DFT results

Compound	Case	Method	Remark	Lowest-formation-energy charge state with the Fermi level at the valence band edge of 4H-SiC [e]	q(EF = EC), 4H-SiC [e]
H interstitial near the SiO2/4H-SiC(1-100) interface	0.1 Å into the 4H-SiC from interface 1, bonded to 1 O at charge +1, bonded to 1 O at charge -1	r2SCAN	one site in one model; shallow levels aren't counted; the H stays a proton, with its electrons on the stack's own atoms; its depth differs with its charge	1	-1